First-principles data

| compound | space group | case | functional | remark | result |
|---|---|---|---|---|---|
| amorphous multicomponent oxide with In, Ga and Zn cations in a mole ratio of 5:1:6 | - | O atom (bonded to 1 In and 3 Zn; to 1 In and 2 Zn without the defect; 3.15 Å from the defect) at an O vacancy holding one H (charge -1; as H on metal; the missing O was bonded to 2 In and 2 Zn; nearest metals Zn at 1.8 Å, In at 1.9 Å, In at 1.9 Å, Zn at 2.5 Å and Zn at 3.1 Å) | r2SCAN | not checked against measurements; a learned potential made the glass; the structure isn't a minimum in HSE06; metals trap two of the electrons, and in HSE06 such forms are almost never as stable as charge +1; without the cell's charged background, about 0.2 eV higher per unit of positive charge; with the core hole its sign may differ | initial-state O 1s binding-energy shift (relative to its element's mean in the defect-free film) 0.20 eV; initial-state O 1s binding-energy shift (relative to the same atom without the defect) -0.04 eV |
| Te-I | - | Al interstitial defect | HSE06 | - | distance from the Al atom to its nearest neighbour, Te (charge -1) 2.56 Å |
| sinoite (Si2N2O) | - | Cr dopant on a Si site, charge -2, spin 2, about C1 symmetry, nucleus: Cr with 1 O at 1.90 Å and 3 N at 1.97 to 2.10 Å, part of the defect and with the most spin | HSE06 | transition-metal guests' couplings missed their lab check; the orbital term is left out, and may be large | isotropic ⁵³Cr hyperfine coupling a 24.5 MHz; axial ⁵³Cr hyperfine coupling b (A∥ = a + 2b) -4.93 MHz |
| hydroxylated α-cristobalite SiO2(101) (single silanols, 4.9 OH/nm²) | - | band of the Si-O stretch of OH bonded to Si (2 modes per cell) at the reacting site before the step Mg-O-H* + Hf(NMe2)4 → Mg-O-Hf(NMe2)3* + HNMe2 (earlier: MgCp2 binds at O-H and loses Cp as CpH, then H2O replaces the grafted group's Cp with OH, releasing CpH), A_cell = 1.6 nm² | r²SCAN+rVV10 | such values missed their lab check in r2SCAN+rVV10; other bonds also changed, which the equation doesn't show | harmonic wavenumber (intensity-weighted mean) 901 cm-1; harmonic wavenumber with D in place of H 901 cm-1 |
| aqueous-phase Si–H scission by NH2O⁻ in the SiH2(SiH3)-H cluster model of Si | - | 3 additional explicit H₂O, etchant at 1 mol L⁻¹, associative reaction path | ωB97M-V/C-PCM//B3LYP-D4 | this method missed its lab check | Gibbs energy barrier at 25 °C (largest rise from the reactants or any minimum reached first) 62.8 kJ/mol; log10 of the Eyring rate per bond in s⁻¹ (25 °C, 1 mol/L of etchant) 1.8 |
| ordered Hf0.5Zr0.5O2 | Pc | defect pair of an Y dopant on a Hf site and a Ti dopant on a Hf site, polar orthorhombic phase, Hf and Zr in alternate (001) planes, charge 0, spin 1/2, about C1 symmetry, nucleus: Zr with 7 O at 2.03 to 2.29 Å, 2.27 Å from the atom with the most spin | DD-PBE0 on HSE06 geometries | not checked against measurements; a lower, rearranged state exists | quadrupole coupling eQVzz/h of ⁹¹Zr -35.3 MHz |
| V_Ga near the interface of Si3N4 on the polar faces of Al0.25Ga0.75N | - | 0.7 Å into the Al0.25Ga0.75N from interface 1, the metal face, (0001), of Al0.25Ga0.75N against Si3N4, at a site bonded to 4 N, Fermi level at the VBM of Al0.25Ga0.75N, against α-Ga | HISS | one site in one model; includes a wider rearrangement of the stack; a hybrid's energy for a metal is a doubtful reference; not checked against measurements | formation energy (charge +2) 3.91 eV; formation energy (charge +1) 5.14 eV |
| Hf0.5Zr0.5O2 in the tetragonal P42/nmc structure with Ho replacing 12.5% of the cations, charge-balanced by vacancies on 3.12% of the O sites | - | fully relaxed, single Hf14Zr14Ho4O62 SQS | r²SCAN+rVV10 | this method missed its lab check | mean static permittivity (at fixed strain) 32.9; lowest principal static permittivity (at fixed strain) 24.5; middle principal static permittivity (at fixed strain) 34.5; highest principal static permittivity (at fixed strain) 39.8 |